Computed values

Compound; Space group; Method; Theoretical Eg^dir [eV]
BaCr6S8; R-3; HSE; 0.74